First-principles data

gaseous As(OMe)3 (name: trimethoxyarsine) was studied in binary-encounter-Bethe (BEB) theory on Hartree-Fock orbitals with an ωB97M-V threshold (remark: not checked against measurements), where its peak total electron-impact ionization cross section equals 15.6 Å² and its electron energy at the peak of the ionization cross section equals 84 eV.

The band of the bend of OH bonded to two Al (the 2nd highest in wavenumber of 3 such; 2 modes per cell) at the reacting site after the step O-H* + SiMe3(NMe2) → O-SiMe3* + HNMe2 on hydroxylated α-Al2O3(0001), with 15.3 bridging OH per nm² (1.4 nm² cell) was studied in PBEsol (remark: not checked against measurements; the product may have lower forms; less sure, as it couples to atoms that were held), where its infrared intensity (per cell, field normal to the surface) equals 9.6 km/mol.

Al(CH3)3(ads) → Al(CH3)2(ads) + CH3(ads) on NiAl(110) (Al/Ni termination, Al precoverage 12.8 nm⁻²) (periodic surface cell of 0.94 square nanometres) was studied in r2SCAN+rVV10//rev-vdW-DF2 (remark: the same calculation in rev-vdW-DF2 missed its lab check on clean surfaces' barriers; an adsorbed state may be short-lived; the surface itself rearranges; no saddle, as the path falls straight to the products; a reactant or product has no intact minimum), where its energy of the proposed path's top above the separately adsorbed products equals 0.00 eV.

the gas-phase reaction [ZnClBr]2 → 2 ZnClBr was studied in PBE0-D3(BJ) (remark: not checked against measurements), where its dissociation enthalpy at 298 K equals 89.2 kJ/mol and its reaction entropy at 298 K and 1 bar equals 147 J/(mol K).

Within r2SCAN+rVV10, the etch step HCl(g) → Cl (on 1 In) + H (on 1 O) (HCl splitting its H-Cl bond, starting over In and O) on hydroxylated bixbyite In2O3(111), with 3.4 bridging OH per nm² (1.78 nm² cell) is found to have a zero-point correction to the reaction energy (from the separated reactants to the product) of 0.15 eV.

the formation of Mo(NH2)Cl3* and H* from Mo(NH3)Cl3* on the Mo/N-terminated β-Mo2N(001) slab was studied in r2SCAN+rVV10//rev-vdW-DF2 (remark: the same calculation in rev-vdW-DF2 missed its lab check; may include the slab's own magnetism), where its activation barrier from the adsorbed reactant equals 0.70 eV.

Within PBEsol + dilute-defect thermodynamics with r2SCAN vibrations, Os_Al antisite paired with an Al interstitial in Os2Al3 (No. 139) (lowest-energy configuration found) (remark: not checked against measurements; uses lower magnetic states in which it wasn't relaxed) is found to have a log10 of the equilibrium concentration per lattice site at 400 °C (stoichiometric crystal) of -46.5, a log10 of the equilibrium concentration per lattice site at 400 °C (0.2 at.% excess Al) of -51.5 and a log10 of the equilibrium concentration per lattice site at 400 °C (0.2 at.% excess Os) of -41.5.

Reacted HNMe2 (turned into C2H8N (with H from the slab, with no bond to the surface)) on amorphous SiO2 with 4.1 OH per nm² (coverage 0.69 per nm²) was studied in r2SCAN on r2SCAN+rVV10 geometries (remark: one small patch, and a learned potential made the glass; the surface is metastable, as it has a lower form; other products may be lower), where its shift of the vacuum level by the adsorbate (relative to the adsorbate-free surface) equals -0.49 eV.